Simulation summary

According to vdW-DF3-opt1, WTaAs3 (C2/m) (remark: doubtful: it includes the strain energy of another functional's geometry) has an energy of formation of -0.2 eV/atom.
At the DFT-LDA level, Ce3Rh2 (R-3) (remark: doubtful: it includes the strain energy of another functional's geometry) shows an energy of formation of -0.4 eV/atom.
According to PET-OMat-S (machine-learned potential), ordered Ni2BiSbAs0.5P1.5 (P1) has an energy of formation of -0.2 eV/atom.
According to HSE06 hybrid DFT, TaIrRh (P6_3/mmc) (remark: doubtful: it includes the strain energy of another functional's geometry) has an energy of formation of -0.7 eV/atom.
At the r2SCAN meta-GGA level, RuCoCu2 (P4/mmm) (remark: doubtful) shows an energy of formation of 0.3 eV/atom.
According to MACE-MPA-0 (machine-learned potential), Ba2VS4 (I4/mmm) has an energy of formation of -1.5 eV/atom.
According to PET-OMat-S (machine-learned potential), AgSbSeS2 (Cm) has an energy of formation of -0.1 eV/atom.
According to SCAN+rVV10, PdPt5AlIn (Immm) has an energy of formation of -0.6 eV/atom.
According to DFT-LDA, Fe13Co3 (P4/mmm) (remark: doubtful: it includes the strain energy of another functional's geometry) has an energy of formation of 0.1 eV/atom.
According to vdW-DF, Co5Cu3Al2 (Pm) (remark: doubtful: it includes the strain energy of another functional's geometry) has an energy of formation of 0.1 eV/atom.
According to DFT-LDA, SrPb2O2BrCl (P-1) has an energy of formation of -2.0 eV/atom.
According to r2SCAN-L, Ni3CuAl3 (R3m) (remark: doubtful: it includes the strain energy of another functional's geometry) has an energy of formation of -0.1 eV/atom.